First-principles data

Formula; Space group; System; Theory; Lattice parameter a [angstrom]; Length of lattice vector c [angstrom]; Calculated density [g/cm³]; Mean nearest-neighbor separation [angstrom]; Minimum first-shell coordination distance d_min of Bi [angstrom]; Maximum first-shell Bi–neighbour separation r_max [angstrom]
Bi2Se; I41/amd; +1% uniaxial strain along [001]; DFT (PBEsol); 8.141; 5.678; 8.771; 2.946; 2.946; 3.209